Computed values

Cu3Al4 in C2/m
functional: LDA
remark: doubtful: it includes the strain energy of another functional's geometry
formation enthalpy: -0.11 eV/atom

K3PBr6 in #225
functional: SevenNet-0 (machine-learned potential)
formation enthalpy: -1.18 eV/atom

magnesium silicon nitride in #156
functional: PBEsol+D3(BJ)
formation enthalpy: -1.16 eV/atom

La2MnCoGa2 in #129
functional: PBE
formation enthalpy: -0.35 eV/atom

Ge2BiSb3Te8 in #8
functional: revTPSS
remark: doubtful: it includes the strain energy of another functional's geometry
formation enthalpy: -0.06 eV/atom

rubidium hexafluoroplatinate(IV) in #164
functional: SevenNet-0 (machine-learned potential)
formation enthalpy: -2.12 eV/atom

Mg2CdCaO4 in Cm
functional: PW91
remark: doubtful: it includes the strain energy of another functional's geometry
formation enthalpy: -2.26 eV/atom

PdNiSi in #216
functional: PET-OMat-S (machine-learned potential)
formation enthalpy: -0.17 eV/atom

Hg4SSeTe2 in #160
functional: PBE
formation enthalpy: -0.14 eV/atom

Al2GeSiO7 in #8
functional: LDA
remark: doubtful: it includes the strain energy of another functional's geometry
formation enthalpy: -2.88 eV/atom

HfNbSi2 in #71
functional: r²SCAN
formation enthalpy: -0.42 eV/atom

HfZrI8 in #3
functional: PBE
remark: doubtful: it includes the strain energy of another functional's geometry
formation enthalpy: -1.06 eV/atom

MgCdZn4O6 in #8
functional: PBE+D3(BJ)
remark: doubtful: it includes the strain energy of another functional's geometry
formation enthalpy: -1.57 eV/atom

Ge5S2Se3 in #166
functional: PET-OMat-S (machine-learned potential)
formation enthalpy: -0.20 eV/atom

Pb2ZrTaO6 in #123
functional: PBEsol
formation enthalpy: -2.33 eV/atom

wurtzite aluminum nitride
functional: MACE-MPA-0 (machine-learned potential)
formation enthalpy: -1.46 eV/atom
lab value: formation enthalpy = -78.47 kcal/mol (hexagonal)